Simulation summary

Within DFT (PBEsol), In5PAs3Sb (Imm2, orthorhombic) is found to have a formation energy of -0.15 eV per atom.

Cs3Ag2I (P4/mmm, tetragonal) (+3% uniaxial strain along [100]) was studied in DFT (r2SCAN), where its cell volume per atom equals 46.7 Å^3/atom.

Nb2Sn3S10 (C2/m, monoclinic) (+3% shear strain between [010] and [100]) was studied in HSE06+D3(BJ), where its effective mass of electrons equals 1.15 m_e.

HfPd2In (P4/mmm, tetragonal) (+1.5% uniaxial strain along [100]) was studied in HSEsol, where its electronic DOS in a window of about ±0.2 eV centered on the Fermi energy equals 0.350 states/eV per atom, its average band velocity magnitude at EF equals 5.339 10⁵ m/s, its energy difference ΔE with respect to the unstrained lattice equals 0.618 meV per atom and its σ_uniaxial (tensile > 0) equals 1.053 GPa.

Within r²SCAN+SOC, YTiPt6 (P4/mmm, tetragonal) is found to have an electronic DOS in a window of about ±0.2 eV centered on the Fermi energy of 0.497 states/eV per atom.

Within DFT (PBEsol), H8Zn3P2O12 (P2_1/c, monoclinic) is found to have a Voigt–Reuss–Hill shear modulus of 35.50 GPa, a Hill Young's modulus EH of 91.59 GPa, a νH of 0.290, a longitudinal sound velocity vl (polycrystalline) of 5.824 km s⁻¹ and a vt (polycrystal) of 3.166 km s⁻¹.

Within DFT (r2SCAN), PbCu2SiTe4 (I222, orthorhombic) is found to have a cell volume per atom of 28.7 Å^3/atom.

bcc Ar (Im-3m, cubic) was studied in rSCAN, where its effective mass of electrons equals 0.61 m_e. In experiments on Ar (solid, Fm-3m), the electron mass is 0.5 m_e (from Wannier series of Xe impurity, impurity exciton spectra).